{"compound": "GaTeCl", "space_group": "Pnnm", "system": "sheet, 2 layers", "method": "PET-OMat-S+D3(BJ) (machine-learned potential)", "cleavage energy E_cl [J/m2]": 0.3}
{"compound": "vacancy-ordered double perovskite cesium tellurium iodide", "system": "(111) face, 13.4 Å film", "lab value": "bulk Cs2TeI6 (Fm-3m): optical gap = 1.59 eV (approximate, UV-visible diffuse reflectance)", "method": "PBE0@PBE", "calculated energy band gap [eV]": 2.8}